First-principles data

zinc-blende GaP (space group F-43m), interstitial H, charge +1; r2SCAN (remark: such values missed their lab check, which had only other elements); initial-state P 2p core-level shift ΔEB with respect to the perfect crystal for the atom at 1.4 Å from the defect centre 0.90 eV; initial-state Ga 2p core-level shift ΔEB with respect to the perfect crystal for the atom at 1.9 Å from the defect centre 0.93 eV; initial-state chemical shift of the Ga 2p binding energy with respect to the defect-free host, averaged over 3 atoms located 3.0 Å from the center of the defect 0.31 eV; initial-state chemical shift of the P 2p binding energy with respect to the defect-free host, averaged over 3 atoms located 3.1 Å from the center of the defect 0.48 eV; initial-state chemical shift of the P 2p binding energy with respect to the defect-free host, averaged over 6 atoms located 4.0 Å from the center of the defect 0.30 eV; initial-state chemical shift of the Ga 2p binding energy with respect to the defect-free host, averaged over 3 atoms located 4.1 Å from the center of the defect 0.34 eV